DFT results

Task: estimate the rev-vdW-DF2//r2SCAN+rVV10 result for the reaction O-H* + Hf(NMe2)4 → O-Hf(NMe2)3* + HNMe2 (Hf(NMe2)4 = tetrakis(dimethylamido)hafnium) at a full inhibitor layer of butylphosphonic acid (bound by BuPO3H2 → PC4H10O3* + H*; 2.8 per nm²) on OH-covered wurtzite CoO(0001) (5.7 bridging OH/nm²) as a model for the native oxide on Co (cell footprint 1.40 nm²) (remark: not checked against measurements; a surface atom is drawn up, over an unknown barrier; an unconfirmed saddle; other bonds change too; the true top may be higher; this method nearly closes the oxide's gap).
Answer: ETS relative to the separated reactants -0.96 eV and barrier height measured from the adsorbed state -0.09 eV

Task: estimate the r2SCAN+rVV10 result for the reaction Co(CO)3(NO) → Co(CO)3(NO)* (between the inhibitors) at a full inhibitor layer of (dimethylamino)trimethylsilane (bound by SiMe3(NMe2) → SiC5H14N* + ½ H2; 1.9 per nm²) on bare Ru(0001) (1.57 nm² cell) (remark: not checked against measurements; the inhibitors move aside, over an unknown barrier).
Answer: ΔE_rxn (separated reactants → adsorbed products) -3.63 eV